First-principles data

r2SCAN gives Fe$_3$Pt$_{12}$Ga (P4/mmm) an average Bader charge of Fe of 1.06 e, an average Bader charge of Pt of -0.35 e and an average Bader charge of Ga of 0.98 e.
r2SCAN gives MoFeRh$_2$ (I4/mmm) an average Bader charge of Mo of 0.83 e, an average Bader charge of Fe of 0.44 e and an average Bader charge of Rh of -0.63 e.
r²SCAN+rVV10 predicts that BiScIn$_2$S$_6$ (P2$_1$/m) has an average Bader charge of Bi of 1.37 e, an average Bader charge of Sc of 1.87 e, an average Bader charge of In of 1.44 e and an average Bader charge of S of -1.02 e.
r2SCAN predicts that NiAu$_{14}$In (Amm2) has an average Bader charge of Ni of 0.25 e, an average Bader charge of Au of -0.08 e and an average Bader charge of In of 0.90 e.
r2SCAN predicts that Pt$_4$Cu$_3$Sb (I4/mmm) has an average Bader charge of Pt of -0.52 e, an average Bader charge of Cu of 0.38 e and an average Bader charge of Sb of 0.94 e.
r2SCAN gives Mg$_4$Cu (I4/m) an average Bader charge of Mg of 0.87 e and an average Bader charge of Cu of -3.47 e.
r2SCAN predicts that ZrCrGe (Pnma) has an average Bader charge of Zr of 1.38 e, an average Bader charge of Cr of 0.30 e and an average Bader charge of Ge of -1.68 e.
r2SCAN gives Ho$_4$Co$_3$Ga$_{16}$ (P4/mmm) an average Bader charge of Ho of 1.43 e, an average Bader charge of Co of -0.54 e and an average Bader charge of Ga of -0.26 e.
r²SCAN+U predicts that Cu2CoF6 (P-1) has an average Bader charge of Cu of 1.42 e, an average Bader charge of Co of 1.57 e and an average Bader charge of F of -0.73 e.
r2SCAN predicts that Ca$_2$Pd$_5$Cu$_2$Ag (P4/mbm) has an average Bader charge of Ca of 1.39 e, an average Bader charge of Pd of -0.52 e, an average Bader charge of Cu of -0.06 e and an average Bader charge of Ag of -0.07 e.
r²SCAN+U gives Li4MnSiO6 (C2) an average Bader charge of Li of 0.90 e, an average Bader charge of Mn of 1.98 e, an average Bader charge of Si of 3.31 e and an average Bader charge of O of -1.48 e.
r2SCAN predicts that HfRuSn (Pnma) has an average Bader charge of Hf of 1.55 e, an average Bader charge of Ru of -1.22 e and an average Bader charge of Sn of -0.33 e.